Computed values

- Si3N4, recoiling N atom, β-Si3N4 structure, off the threefold axes, bonded to 3 Si, 182-atom cell at 0 K, kicked along [-0.17 0.03 0.14 1], 56° from pointing at a bonded neighbour, on a line that passes 1.4 Å from the Si atom 1.0 Å ahead, one trajectory after a recoil of 20.6 eV: r²SCAN molecular dynamics number of vacant N sites left 1, number of vacant Si sites left 0.00, number of atoms left out of place (interstitial, shifted or on another element's site) 2, number of atoms that took a like atom's site 0.00, final distance of the struck atom from its site 4.1 Å
- N2 O1 Si2, recoil event initiated on the oxygen sublattice, sinoite structure, axes c < b < a, bonded to 2 Si, 200-atom cell at 0 K, kicked along [0.31 -1 -0.4], 80° from pointing at a bonded neighbour, on a line that passes 0.8 Å from the N atom 4.1 Å ahead, one trajectory after a recoil of 13.1 eV: r²SCAN molecular dynamics number of vacant N sites left 0.00, number of vacant O sites left 1, number of vacant Si sites left 0.00, number of atoms left out of place (interstitial, shifted or on another element's site) 1, number of atoms that took a like atom's site 0.00, final distance of the struck atom from its site 4.1 Å